Simulation summary

With HSE06, we obtain for Ba4Si5Ge3 (space group R3) a volume per atom of 26 Å^3/atom.
With r2SCAN, we obtain for Sn₃Ge₄C (space group R3m, No. 160) a ΔE_f of 0.4 eV/atom.
Calculations on S substituting for P (site 6 of 6) in In4Ga3P6As (space group Imm2) (1 in 12) with PET-MAD-S 1.6 (machine-learned potential) yield a substitution energy E_sub of -0.2 eV.
With r2SCAN, we obtain for a (112̄0) slab of Sn₃CuAu₂ (space group P6₃22, No. 182) (3.7 Å slab) a work function Φ of 4.5 eV.
With r2SCAN, we obtain for a neutral Mn-on-Mg antisite (next to 1 Bi, 10 Mg and 1 Mn) in Mg14MnBi (space group P-6m2) (32-atom cell) an average outward displacement of the defect's nearest neighbors of -0.044 Å and a displacement d_max of the most displaced host atom of 0.108 Å.
Calculations on a (001) slab of lanthanum vanadate (LaVO₄) (space group I4₁/a, No. 88) (14.8 Å slab) with r2SCAN yield an E_vac − E_CBM of 3.7 eV.
With WC, we obtain for a (001) slab of Pd₄BaGe₄ (space group I4/m, No. 87) (9.5 Å slab) (remark: doubtful: it includes the strain energy of another functional's geometry) an E_surf of 0.8 J/m^2.
Calculations on SnSb₃ (space group Pmm2, No. 25) with r2SCAN+SOC (remark: doubtful: the cell may not be fully relaxed) yield a density of states within about 0.4 eV of the Fermi energy of 0.458 states/eV per atom.